{"compound": "orthorhombic PbGe2SSe2", "space_group": "Imm2", "method": "DFT-PBEsol", "589 nm reflectivity [%]": 59.29, "real refractive index (589 nm)": 5.609, "imaginary refractive index (589 nm)": 3.381, "real refractive index (193 nm)": 1.187, "imaginary refractive index (193 nm)": 1.721}
{"compound": "h-TiAl2", "method": "DFT (LDA)", "589 nm reflectivity [%]": 54.30, "real refractive index (589 nm)": 3.098, "imaginary refractive index (589 nm)": 3.212, "real refractive index (193 nm)": 1.293, "imaginary refractive index (193 nm)": 3.115}
{"compound": "trigonal Hf3Ta2WN6", "space_group": "P3m1", "system": "under uniaxial strain of +3% in the [11-20] direction", "method": "DFT-r2SCAN", "remark": "doubtful: two programs disagree under PBEsol", "589 nm reflectivity [%]": 40.58, "imaginary refractive index (589 nm)": 2.073, "imaginary refractive index (193 nm)": 1.573}
{"compound": "tetragonal Hf2Ru", "space_group": "I4/mmm", "method": "AM05", "589 nm reflectivity [%]": 52.56, "real refractive index (589 nm)": 4.461, "imaginary refractive index (589 nm)": 2.791, "real refractive index (193 nm)": 1.338, "imaginary refractive index (193 nm)": 2.577}
{"compound": "PdAuAg2Ga6", "space_group": "P2", "method": "DFT-r2SCAN", "589 nm reflectivity [%]": 72.78, "real refractive index (589 nm)": 2.383, "imaginary refractive index (589 nm)": 4.855, "real refractive index (193 nm)": 0.861, "imaginary refractive index (193 nm)": 1.850}
{"compound": "tetragonal Nb3W4Mo", "space_group": "P4/mmm", "system": "under uniaxial strain of -3% in the [110] direction", "method": "DFT (LDA)", "589 nm reflectivity [%]": 56.65, "imaginary refractive index (589 nm)": 3.455, "real refractive index (193 nm)": 0.994, "imaginary refractive index (193 nm)": 2.886}
{"compound": "monoclinic Hf2S3", "space_group": "C2/m", "method": "optPBE-vdW", "589 nm reflectivity [%]": 31.45, "real refractive index (589 nm)": 1.498, "imaginary refractive index (589 nm)": 1.582, "real refractive index (193 nm)": 2.394, "imaginary refractive index (193 nm)": 1.841}
{"compound": "Al5NAs2Sb2", "space_group": "Cm", "method": "DFT-r2SCAN", "589 nm reflectivity [%]": 28.65, "real refractive index (589 nm)": 3.282, "imaginary refractive index (589 nm)": 0.252, "real refractive index (193 nm)": 1.397, "imaginary refractive index (193 nm)": 2.473}
{"compound": "tetragonal CaSnO3", "space_group": "P4/mbm", "method": "HSE06+BSE", "589 nm reflectivity [%]": 11.50, "real refractive index (589 nm)": 2.026}
{"compound": "CdCu2ZnO4", "space_group": "Pmmm", "method": "TASK", "589 nm reflectivity [%]": 16.91, "real refractive index (589 nm)": 2.030, "imaginary refractive index (589 nm)": 0.769, "real refractive index (193 nm)": 1.571, "imaginary refractive index (193 nm)": 0.635}
{"compound": "tetragonal PrMo2Si2C", "space_group": "P4/mmm", "system": "-1.5% biaxial strain parallel to (001)", "method": "DFT-PBEsol", "589 nm reflectivity [%]": 50.58, "real refractive index (589 nm)": 3.218, "imaginary refractive index (589 nm)": 2.873, "real refractive index (193 nm)": 1.918, "imaginary refractive index (193 nm)": 2.461}
{"compound": "rhombohedral Zn2Pb3S3Se2", "space_group": "R-3m", "method": "DFT-PBEsol", "589 nm reflectivity [%]": 49.14, "real refractive index (589 nm)": 4.880, "imaginary refractive index (589 nm)": 1.950, "real refractive index (193 nm)": 1.129, "imaginary refractive index (193 nm)": 1.803}
{"compound": "hexagonal MgPtGa", "space_group": "P-6m2", "method": "DFT-PBEsol", "589 nm reflectivity [%]": 56.80, "real refractive index (589 nm)": 3.516, "imaginary refractive index (589 nm)": 3.487, "imaginary refractive index (193 nm)": 1.924}
{"compound": "tetragonal Ti7Ru", "space_group": "I4/mmm", "method": "DFT-PBEsol", "589 nm reflectivity [%]": 58.36, "real refractive index (589 nm)": 3.256, "imaginary refractive index (589 nm)": 3.628, "real refractive index (193 nm)": 1.067, "imaginary refractive index (193 nm)": 1.995}
{"compound": "monoclinic HfZrTiVS8", "space_group": "P2/m", "method": "rev-vdW-DF2", "589 nm reflectivity [%]": 44.88, "real refractive index (589 nm)": 2.689, "imaginary refractive index (589 nm)": 2.430, "real refractive index (193 nm)": 1.830, "imaginary refractive index (193 nm)": 1.711}
{"compound": "tetragonal Ti5Mn3", "space_group": "P4/mmm", "method": "DFT-r2SCAN", "589 nm reflectivity [%]": 54.79, "real refractive index (589 nm)": 4.460, "imaginary refractive index (589 nm)": 3.106, "real refractive index (193 nm)": 0.657, "imaginary refractive index (193 nm)": 2.438}